| crystal | space group | system | method | remark | result |
|---|---|---|---|---|---|
| non-crystalline In–Ga–Zn oxide with [In]:[Ga]:[Zn] = 1:3:2 | - | In atom (bonded to 6 O; 3.61 Å from the defect) at interstitial H (charge -1; as a hydroxyl; nearest metals Zn at 2.3 Å, Zn at 2.4 Å, Ga at 2.6 Å, In at 2.6 Å and In at 3.0 Å) | LAK on r²SCAN geometries | such values missed their lab check, which had only other elements; a learned potential made the glass; metals trap two of the electrons, and in HSE06 such forms are almost never as stable as charge +1 | indium-115 quadrupolar coupling C_Q 112 MHz |
| AlH(CH3)2(ads) → AlH(CH3)(ads) + CH3(ads) on CoAl(110) (Al/Co termination, Al precoverage 14.3 nm⁻²) | - | surface cell area 0.91 nm² | optB88-vdW//rev-vdW-DF2 | the same calculation in rev-vdW-DF2 missed its lab check on clean surfaces' barriers; it may split as it lands | E_a from the adsorbed reactant 0.15 eV |
| the reaction CH3CH(CH3)NC(CH3)NC(CH3)CH3* → CH3CH(CH2)NC(CH3)NC(CH3)CH3* + H* on Al-terminated NiAl(100) | - | - | r²SCAN+rVV10//rev-vdW-DF2 | not checked against measurements | energy change of the surface reaction, each species adsorbed on its own -0.68 eV |
| cubic magnesium monoxide | Fm-3m | As substitutional on Mg (AsMg), zero net charge, N↑ − N↓ = 1 | PBEsol (partly with r²SCAN force constants) + T-matrix and Boltzmann transport | the same calculation in r2SCAN missed its lab check; leaves out scattering by the defect's spin or reorientation | lattice thermal conductivity at 300 K for a defect concentration of 1 × 10¹⁷ cm⁻³ 54.2 W m-1 K-1; lattice thermal conductivity at 300 K for a defect concentration of 1 × 10¹⁸ cm⁻³ 53.8 W m-1 K-1; 300 K lattice thermal conductivity at a defect density of 1E19 cm-3 50.6 W m-1 K-1; lattice thermal conductivity κ_L (300 K, 1e20 defects/cm³) 36.1 W m-1 K-1; k_L (300 K, defect conc. 1e21 cm⁻³) 14.5 W m-1 K-1 |
| (001)-oriented polar orthorhombic Hf0.5Zr0.5O2 (space group Pca2_1) between short-circuited oxygen-terminated IrO2(100) electrodes | - | 8 cation planes thick, ordered alloy, rutile IrO2 strained to fit the film, abrupt single-domain model, polarization counted from cubic fluorite, with 1/2 O removed and 1/2 F added for each outermost cation at its top interface, polarized toward the top interface | r²SCAN+rVV10 | not checked against measurements; an electrode reconstructed; the film became distorted at an interface; the reference film became distorted at an interface | shift in the top-electrode electron injection barrier, referenced to the stoichiometric interface 0.12 eV |
| aqueous-phase reaction between S(O)2(OH)(OOH) and SiH(OH)(GeH3)2 forming H2SO4 and SiH(OH)(GeH3)(OGeH3) | - | undissociated solutes at 1 mol L⁻¹ in pure water, no explicit solvent molecules | LC-ωPBE-D3(BJ)/SMD//B3LYP-D4 | checked against only a few measurements | free-energy change ΔG from reactants to products at 25 °C -474.9 kJ mol⁻¹ |
| Si2Cl6 adsorbed on Si-terminated TaSi2(10-12) precovered with 7.9 Cl per nm² | - | surface cell area 1.53 nm² | r²SCAN+rVV10//rev-vdW-DF2 | the same calculation in rev-vdW-DF2 missed its lab check on clean surfaces; the surface itself rearranges; the layer rearranges into a lower form than its reference; an adsorbed state may be short-lived; may include a further rebuilding of the surface | adsorption energy (negative values indicate binding) -0.43 eV; change in adsorption energy relative to the clean surface (positive = weaker binding) 0.11 eV |
| amorphous Ga-Zn-O with Ga:Zn = 2:1 | - | Zn atom (bonded to 4 O; 3.57 Å from the defect) at an O vacancy holding two H (charge 0; as two H on metals; the missing O was bonded to 2 Ga and 2 Zn; nearest metals Ga at 2.2 Å, Ga at 2.4 Å, Zn at 2.5 Å, Zn at 2.6 Å and Ga at 3.6 Å) | LAK on r²SCAN geometries | such values missed their lab check; a learned potential made the glass | nuclear quadrupole coupling constant C_Q of ⁶⁷Zn 30.3 MHz |
| amorphous InGaZnO4 of low density (5.24 g/cm³) | - | H atom (neighbours Zn at 1.57 Å (which has 2 O), In at 2.08 Å (4 O); nearest O at 2.75 and 2.81 Å) at an O vacancy with one H 3.8 Å away (charge 0; as H on metal; the missing O was bonded to 1 In and 2 Zn; the metals nearest to the vacant site are Zn at 1.8 Å, In at 1.9 Å, Zn at 2.1 Å, Zn at 2.5 Å and Zn at 3.2 Å) | LAK on r²SCAN geometries | not checked against measurements; a learned potential made the glass; this form is never the stable one in HSE06 | isotropic hyperfine coupling a_iso(¹H) 4.1 MHz; ¹H hyperfine interaction along the principal axis of weakest coupling 3.3 MHz; A_mid(¹H) (hyperfine principal value of intermediate magnitude) 3.6 MHz; ¹H hyperfine interaction along the principal axis of strongest coupling 5.4 MHz |
| [TiO(H2O)5]²⁺ + C6H6O ⇌ [Ti(C6H5O)(OH)(H2O)4]²⁺ + H2O in water | - | ligand, in any protonation state: phenolate | ωB97M-V/SMD//B3LYP-D4 with 12 explicit outer waters plus a DLPNO-CCSD(T) correction found without them | not checked against measurements, and ωB97M-V/SMD's mean absolute error on binding constants is 2.5 log units | log K value for the reaction at 25 °C -1.7 |
| β-Si3N4(0001) with 6.0 NH2 and 6.0 NH per nm² | - | Co atom (in C2CoNO3; bonded to N and 2 C, and to N of the surface) of the adsorbed product of the step Co(CO)3(NO) → Co(CO)2(NO)* + CO, coverage 0.67 per nm² | r²SCAN ΔSCF on r²SCAN+rVV10 geometries | not checked against measurements; the product may have lower forms; less sure, as electrons probably drifted into a level that the hole pulls down; less sure for a transition metal in a compound | Co 2p3/2 CLS (ref. Co bonded to N and 3 C in Co(CO)3(NO) gas) -3.14 eV; final-state component of the Co 2p3/2 core-level shift (CLS) vs. Co bonded to N and 3 C in gas-phase Co(CO)3(NO) -0.92 eV |
| Al3Sc | Pm-3m | dissolved Os, rich limits set by the pure elements or spontaneous vacancies, ignoring other compounds | RPBE on r²SCAN geometries | the same calculation in r2SCAN missed its lab check | Al-rich equilibrium activation enthalpy of diffusion via V_Al, with its most stable site as the zero of energy 3.45 eV; Q (V_Al mechanism, equilibrium, Sc-rich, from the most stable site) 2.87 eV |
| monoclinic zirconium(IV) oxide | P2_1/c | Si-Si pair (SiZr–SiZr), charge -1, spin 1/2, about C1 symmetry, nucleus: Zr with 7 O at 2.08 to 2.46 Å, with the most spin | HSE06 | this charge is never the stable one | site spin magnetisation (Voronoi-cell integration) 0.344 electrons; l = 0 projected spin population in the atom's PAW sphere 0.025 electrons; d-projected spin magnetization within the atom's PAW sphere 0.249 electrons; f-orbital spin population in the atom's PAW sphere 0.001 electrons |
| La2Si2O7 (amorphous) | - | reaction Si-O + NH3 → Si-NH2 + H-O of one molecule with one Si-O bond, one site chosen for a low-lying TS, bond length 1.62 Å, attacked Si neighbors: 4 O, leaving O neighbors: 1 Si + 2 La, angles to the bond: 85°, 125° | rev-vdW-DF2 on r²SCAN+rVV10 geometries | the same calculation in r2SCAN+rVV10 missed its lab check on reaction energies; a learned potential made the glass; other bonds change too; the search is unsure in glasses with a metal | E(product) − E(empty glass) − E(free molecule) -0.03 eV |
| Si0.5Ge0.5(100)-(2×1), with one F on each dimer atom | - | etch step F2(g) → F (on a further Si and a further Ge) + F (on a further Si), with the surface's Si-Ge parted (the first reaction of F2 near the Si-Ge dimer bond of (*GeF)(*Si)2SiF), near the site: one Ge that starts bonded to F at 1.75, Si at 2.40, Si at 2.47 and Ge at 2.44 Å, 1.22 nm² cell | rev-vdW-DF2//r²SCAN+rVV10 | r2SCAN+rVV10 missed its lab check on barriers; another bond may react more easily; one random arrangement of the alloy | intrinsic activation barrier (referenced to the adsorbed reactants) 0.01 eV; transition-state energy relative to the separated reactants -0.14 eV; activation energy of the reverse reaction 5.25 eV; overall energy barrier (largest rise from any state to a later one) 0.01 eV |
| SiHCl2_ad on the mixed Co–Si termination of CoSi(100) already covered by Si adatoms at an areal density of 13.7 nm⁻² | - | surface cell area 1.17 nm² | r²SCAN+rVV10//rev-vdW-DF2 | the same calculation in rev-vdW-DF2 missed its lab check on clean surfaces; the slab's lower magnetic state isn't used | formation energy relative to HCl(g), SiH4(g) and H2(g) -2.56 eV; change in adsorption energy relative to the clean surface (positive = weaker binding) 0.85 eV |